Task: estimate the ωB97M-V/SMD//B3LYP-D4 result for aqueous-phase Si–N bond rupture by the OH⁻ ion at a corner SiF-NH linkage (silicon nitride modelled as a Si<sub>4</sub>(NH)<sub>6</sub> cage with H on its other corners) (with 3 extra explicit water molecules and 1 M etchant, via an associative route) (remark: this method missed its lab check).
Answer: electronic energy of the reactant complex relative to the isolated reactants -41.2 kJ mol⁻¹, electronic energy ΔE of the first TS (formation of the silicon-oxygen bond) with the isolated reactants as zero -24.2 kJ mol⁻¹, relative electronic energy of the first intermediate (adduct, separated reactants = 0) -95.5 kJ mol⁻¹, electronic energy of TS2 (H transfer) relative to the separated reactants -68.7 kJ mol⁻¹, E<sub>elec</sub> rel. to isolated reactants (2nd intermediate, adduct) -84.1 kJ mol⁻¹ and electronic energy of the silicon–nitrogen bond cleavage transition state (TS3) referenced to the infinitely separated reactants -77.7 kJ mol⁻¹

Task: estimate the HSE06 ΔSCF on r²SCAN geometries result for a N interstitial (N<sub>i</sub>) in β-Si<sub>3</sub>N<sub>4</sub> (charge +1, on the N site with 3 Si at 1.73 Å, atom: Si with 5 N at 1.72 to 1.87 Å, 1.9 Å from the defect) (remark: such values missed their lab check; the frozen core may make Si's shifts 10 to 20% too large).
Answer: ΔBE(Si 2p) vs. defect-free bulk 1.12 eV

Task: estimate the DFT-r2SCAN result for V_O containing one H in amorphous In_2Ga_1Zn_3O_x (charge state +1, H–Zn bonds 1.74 and 1.76 Å, H–In bond 2.27 Å, shortest H–O distance 2.72 Å) (remark: a learned potential made the glass; this method's wavenumbers just missed their lab check).
Answer: largest harmonic wavenumber of the hydrogen vibrations 1373 cm⁻¹ and Bader charge of the hydrogen atom -0.49 e

Q: What does HSE06 ΔSCF give for an O atom (bonded to 2 Si at 1.63 to 1.64 Å with an angle of 127°; 7.4 Å into the amorphous SiO2 from the interface) in a stack of SiO2 on Si(001) (model 4) (remark: atoms' shifts narrowly missed their lab check; one small model of the interface)?
A: The O 1s BE shift (reference: mean peak position inside the amorphous SiO<sub>2</sub> film) is 0.07 eV.